Calculated properties

orthorhombic Sr2RhPtAl4 (Amm2, #38) by r²SCAN => average volume per atom 22 Å³ per atom